DFT results

Within DFT-PBEsol, Zr4CP3 [Pm-3m, no. 221] (remark: doubtful: the cell and its end members may not have kept one structure) is found to have an E_mix (ref. ZrC and ZrP, both Fm-3m) of 170.2 meV per atom.